DFT results

[r2SCAN meta-GGA] YAu3Zn3 (R-3): principal component of the electric field gradient at the gold site = 16.2 ×10²¹ V/m², η of the EFG at Au = 0.04, absolute value of eQV_zz/h at the gold nucleus = 214 MHz, highest-frequency Au NQR line = 107 MHz
[r2SCAN meta-GGA] K3LuIr2O9 (P6_3/mmc): principal component of the electric field gradient at the iridium site = -4.37 ×10²¹ V/m², η of the EFG at Ir = 0.00